ligand dissociation Ni(CH<sub>3</sub>N(CH<sub>2</sub>)CH<sub>2</sub>CH<sub>2</sub>N(CH<sub>3</sub>)CH<sub>3</sub>)* → Ni* + CH<sub>3</sub>N(CH<sub>2</sub>)CH<sub>2</sub>CH<sub>2</sub>N(CH<sub>3</sub>)CH<sub>3</sub>* on the mixed Al/Ni-terminated (110) face of NiAl | optB88-vdW//rev-vdW-DF2 (remark: this method puts whole depositions too far uphill) | surface reaction energy ΔE, each adsorbate in its own cell: 0.56 eV
elementary step Mo(acac)2* + H* → Mo(acac)* + acacH* over Mo(321), Hacac: acetylacetone (enol), acac: acetylacetonate | RPBE//rev-vdW-DF2 (remark: this method puts whole depositions too far uphill) | surface reaction energy ΔE, each adsorbate in its own cell: -0.12 eV
alpha-cristobalite SiO<sub>2</sub> (101) surface, single silanol coverage 4.9 /nm², reaction O-Hf(NEtMe)3* + O → O-Hf(NEtMe)2(NMeCHMe)* + OH (hydrogen abstraction by a radical; following O-H* + Hf(NEtMe)4 → O-Hf(NEtMe)3* + HNEtMe; the grafted Hf is bonded to one O and one OH of the surface), surface supercell of 1.63 nm² | ωB97M-V//r²SCAN+rVV10 (remark: not checked against measurements) | reaction energy after desorption of the gaseous product, relative to the separated reactants: -0.49 eV
elementary step CH<sub>3</sub>OH* + * → CH<sub>3</sub>* + OH* on Al-terminated RuAl(100) | r²SCAN+rVV10//rev-vdW-DF2 (remark: not checked against measurements) | surface reaction energy ΔE, each adsorbate in its own cell: -1.55 eV
clean TiN(100) surface, reaction MoCl5 → MoCl4* + Cl* at a full inhibitor layer of butanethiol (bound by BuSH → C4H9S* + ½ H2; 5.6 per nm²), supercell area of 1.78 nm² | r²SCAN+rVV10 (remark: not checked against measurements; other bonds change too; the inhibitors move aside, over an unknown barrier; the reference layer relaxed to a lower form) | reaction energy from the separated reactants to the adsorbed products: -0.33 eV
clean Ru(0001) surface, reaction [C4H7O]* + Hf(NEtMe)4 → NEtMe* + [C4H7O]Hf(NEtMe)3* (Hf(NEtMe)4 = tetrakis(ethylmethylamido)hafnium) at a full inhibitor layer of butanal (bound by butanal → C4H7O* + ½ H2; 3.8 per nm²), supercell area of 1.57 nm² | r²SCAN+rVV10 (remark: not checked against measurements; a product has no bond to the surface, and might desorb) | reaction energy from the separated reactants to the adsorbed products: 0.07 eV
x = 1.75 composition of a-SiOₓ modeled by Si<sub>40</sub>O<sub>70</sub>, reaction Si-Si + HF → Si-F + H-Si of one molecule with one Si-Si bond, lowest among the bonds of this kind examined | PBE0-D3(BJ) on r²SCAN+rVV10 geometries (remark: the same calculation in r2SCAN+rVV10 missed its lab check on reaction energies; the glass is a bond-switching model) | reaction energy relative to the gas-phase molecule and the pristine glass (negative = exothermic): -1.74 eV
hydroxylated hexagonal La<sub>2</sub>O<sub>3</sub>(0001) (10.0 OH nm⁻²), reaction O-H* + O-Hf(NMe2)3* → (O)2Hf(NMe2)2* + HNMe2 (later ligand exchange; following O-H* + Hf(NMe2)4 → O-Hf(NMe2)3* + HNMe2; the grafted Hf is bonded to one O and two OH of the surface), surface supercell of 1.20 nm² | ωB97M-V//r²SCAN+rVV10 (remark: not checked against measurements) | ΔE<sub>rxn</sub> (separated products): 0.33 eV | ΔE(ads. products), pre-desorption reaction energy: -0.46 eV | desorption energy E<sub>des</sub> (gaseous product): 0.79 eV
hydroxylated monoclinic ZrO2(-111), with 4.5 bridging OH per nm², carrying the product of MoCl5 → MoCl4* + Cl*, reaction MoCl4* + H2 → MoHCl3* + HCl, supercell area of 1.33 nm² | HSE06-D3(BJ)//r²SCAN+rVV10 (remark: not checked against measurements; the precursor's own reaction is doubtful; the reference surface relaxed to a lower form) | reaction energy from the separated reactants to the adsorbed products: 1.40 eV | overall energy change of reaction from isolated reactants to isolated products: 1.62 eV | desorption energy E<sub>des</sub> of the gas-phase product: 0.22 eV
reaction Hf(N(CH3)2)2(NH)* + H* → Hf(N(CH3)2)(NH)* + HN(CH3)2* on Hf/N-terminated HfN(100) | r²SCAN+rVV10//rev-vdW-DF2 (remark: this method puts whole depositions too far uphill; the program warned about an electronic state) | surface reaction energy ΔE, each adsorbate in its own cell: 1.26 eV
Nb(CH<sub>2</sub>)* → Nb* + CH<sub>2</sub>* on the Si-terminated (10-12) surface of NbSi<sub>2</sub> | r²SCAN+rVV10//rev-vdW-DF2 (remark: this method puts whole depositions too far uphill; the surface itself rearranges) | surface reaction energy ΔE, each adsorbate in its own cell: -0.15 eV
clean W(110) surface, reaction Hf(MeCp)2Me(OMe) → Hf(MeCp)2(OMe)* + Me* (Hf(MeCp)2Me(OMe) = methoxo(methyl)bis(methylcyclopentadienyl)hafnium) at a full inhibitor layer of ethanol (bound by EtOH → C2H5O* + ½ H2; 6.7 per nm²), less one molecule per cell,, supercell area of 1.48 nm² | r²SCAN+rVV10 (remark: not checked against measurements; a product has no bond to the surface, and might desorb; the reference layer relaxed to a lower form) | reaction energy from the separated reactants to the adsorbed products: 0.01 eV
Rh(CH<sub>2</sub>CHCH<sub>2</sub>)(CO)<sub>2</sub>* + O* → Rh(CH<sub>2</sub>CHCH)(CO)<sub>2</sub>* + OH* on Rh(211) | RPBE//rev-vdW-DF2 (remark: this method puts whole depositions too far uphill) | surface reaction energy ΔE, each adsorbate in its own cell: -0.19 eV
H-passivated Si(100)-2×1 with each dimer atom bonded to one H, reaction Si-H* + Si3H8 → Si-SiH2(SiH3)* + SiH4, supercell area of 1.18 nm² | rev-vdW-DF2//r²SCAN+rVV10 (remark: not checked against measurements) | reaction energy from the separated reactants to the adsorbed products: -0.47 eV | overall energy change of reaction from isolated reactants to isolated products: -0.34 eV | desorption energy E<sub>des</sub> of the gas-phase product: 0.13 eV
amorphous phase of Al<sub>2</sub>O<sub>3</sub>, reaction Al-O + HCl → Al-Cl + H-O of one molecule with one Al-O bond, at one 1.76 Å bond selected for low product energy, attacked Al coordinated by 4 O, leaving O by 3 Al, Al–O–Al angles of 97° and 128° to the breaking bond | PBE0-D3(BJ) on r²SCAN+rVV10 geometries (remark: the same calculation in r2SCAN+rVV10 missed its lab check on reaction energies; a learned potential made the glass; other bonds change too; the search is unsure in glasses with a metal; the molecule splits at another bond first; the attacked bond doesn't fully break) | reaction energy relative to the gas-phase molecule and the pristine glass (negative = exothermic): -0.59 eV
organosilicate glass (SiCOH) with two methyl groups to three Si (modelled as Si27C18O45H54), reaction Si-CH3 + NH3 → Si-NH2 + CH4 of one molecule with one Si-CH3 bond, at one 1.84 Å bond picked as typical, with the attacked Si bonded to 3 O and 1 C, and the leaving C to 3 H and 1 Si at angles of 109°, 111° and 113° to the bond | PBE0-D3(BJ) on r²SCAN+rVV10 geometries (remark: the same calculation in r2SCAN+rVV10 missed its lab check on reaction energies; the glass is a bond-switching model) | ΔE<sub>r</sub> (free gas + empty glass → reacted glass + free gaseous byproduct, < 0 if favorable): -0.64 eV
the reaction SiF3CH3* → CH3* + SiF3* on Si-terminated CoSi2(111) | optB88-vdW//rev-vdW-DF2 (remark: not checked against measurements) | surface reaction energy ΔE, each adsorbate in its own cell: -0.39 eV
the reaction cyclo[C(CH2CH3)(O)CHCHCHCH]* → (EtCp)* + O* on Ir(111) | r²SCAN+rVV10//rev-vdW-DF2 (remark: not checked against measurements) | surface reaction energy ΔE, each adsorbate in its own cell: -0.52 eV
reaction Al(EtCp)Cl* → AlCl* + (EtCp)* on Al/Co-terminated CoAl(110) | r²SCAN+rVV10//rev-vdW-DF2 (remark: this method puts whole depositions too far uphill; the slab's lower magnetic state isn't used) | surface reaction energy ΔE, each adsorbate in its own cell: 0.25 eV
otherwise H-covered 4H-SiC(0001), reaction SiCl3CH3(g) → SiCl2CH3* + Cl* (dissociative adsorption) at two neighbouring top atoms (bare Si and bare Si), 0.98 nm² cell | HSE06-D3(BJ)//r²SCAN+rVV10 (remark: not checked against measurements; its electronic state is in doubt) | reaction energy ΔE, separated reactants → product: -3.09 eV
Si<sub>3</sub>H<sub>8</sub>(a) + I(a) → SiH<sub>3</sub>SiH<sub>2</sub>SiH<sub>2</sub>(a) + HI(a) step on the Si termination of TiSi(210) (axis lengths b < c < a) | rev-vdW-DF2 (remark: not checked against measurements; an adsorbate has partly split) | surface reaction energy ΔE, each adsorbate in its own cell: 0.83 eV
CH<sub>3</sub>OH(ads) → CH<sub>2</sub>OH(ads) + H(ads) on Al-terminated Al<sub>3</sub>Ti(110) | optB88-vdW//rev-vdW-DF2 (remark: not checked against measurements) | surface reaction energy ΔE, each adsorbate in its own cell: 0.32 eV
the reaction NH* + O* → OH* + N* on Al-terminated θ-CuAl2(001) | rev-vdW-DF2 (remark: not checked against measurements) | surface reaction energy ΔE, each adsorbate in its own cell: 1.29 eV
amorphous WO<sub>3</sub>, OH coverage 4.1 nm⁻² (native WOx model), reaction SiMe3(NMe2) → SiC5H15N(H)* (in which the surface's O-H bond parts, with what it took from the surface in brackets; SiMe3(NMe2) = (dimethylamino)trimethylsilane), supercell area of 1.46 nm² | HSE06-D3(BJ)//r²SCAN+rVV10 (remark: not checked against measurements; one patch of a glass that a learned potential made) | reaction energy from the separated reactants to the adsorbed products: -1.91 eV
COOH* → CO<sub>2</sub>* + H* on Co/Si-terminated CoSi(100) | rev-vdW-DF2 (remark: not checked against measurements) | surface reaction energy ΔE, each adsorbate in its own cell: 0.22 eV
amorphous Si<sub>3</sub>N<sub>4</sub> with 4.3×10¹⁴ cm⁻² NH<sub>2</sub> and 4.3×10¹⁴ cm⁻² NH, reaction N-H* + benzaldehyde → N-(benzaldehyde·H)*, supercell area of 1.16 nm² | rev-vdW-DF2//r²SCAN+rVV10 (remark: not checked against measurements; its edge-sharing tetrahedra may be unusually reactive; one patch of a glass that a learned potential made; the slab has a lower form) | reaction energy from the separated reactants to the adsorbed products: -0.88 eV
otherwise uncovered Si<sub>0.5</sub>Ge<sub>0.5</sub>(001)-2×1, commensurate with the silicon lattice at −2.0% strain, reaction Cl* + H* → HCl(g) (recombinative desorption) at neighbouring atoms of two dimers in one row (Si-Cl and Si-H), surface supercell of 2.36 nm² | rev-vdW-DF2//r²SCAN+rVV10 (remark: not checked against measurements; one random arrangement of the alloy) | ΔE<sub>rxn</sub> (separated products): 2.38 eV | ΔE(ads. products), pre-desorption reaction energy: 2.01 eV | desorption energy E<sub>des</sub> (gaseous product): 0.38 eV
splitting of surface-bound SiH<sub>3</sub>Cl into adsorbed SiH<sub>2</sub>Cl and one hydrogen adatom on the silicon-terminated (112) face of tetragonal MoSi<sub>2</sub> precovered with 12.1 oxygen atoms per square nanometer, A = 1.24 nm² | r²SCAN+rVV10//rev-vdW-DF2 (remark: not checked against measurements; the surface itself rearranges; the layer has a lower arrangement that the search missed; may include a further rebuilding of the surface) | surface reaction energy ΔE, each adsorbate in its own cell: -0.34 eV
MoNF<sub>3</sub>* dissociation to MoNF<sub>2</sub>* and F* on the Mo/N termination of β-Mo<sub>2</sub>N(001) | rev-vdW-DF2 (remark: this method puts whole depositions too far uphill) | surface reaction energy ΔE, each adsorbate in its own cell: 0.50 eV
the reaction SiH2CH3* → CH3* + SiH2* on Si-terminated tetragonal WSi2(112) | r²SCAN+rVV10//rev-vdW-DF2 (remark: not checked against measurements) | surface reaction energy ΔE, each adsorbate in its own cell: -0.57 eV
the reaction CH3CHCH3* → CH3CCH3* + H* on Si-terminated NiSi2(111) | rev-vdW-DF2 (remark: not checked against measurements) | surface reaction energy ΔE, each adsorbate in its own cell: 1.10 eV
amorphous Si<sub>2</sub>N<sub>2</sub>O surface model with NH<sub>2</sub>, OH and NH groups at respective areal densities of 1.7, 3.4 and 3.4 nm⁻², reaction N-H* + Ge2H6 → N-GeH3* + GeH4, supercell area of 1.18 nm² | rev-vdW-DF2//r²SCAN+rVV10 (remark: not checked against measurements; its edge-sharing tetrahedra may be unusually reactive; one patch of a glass that a learned potential made; the slab has a lower form) | reaction energy from the separated reactants to the adsorbed products: -0.06 eV | overall energy change of reaction from isolated reactants to isolated products: 0.21 eV | desorption energy E<sub>des</sub> of the gas-phase product: 0.27 eV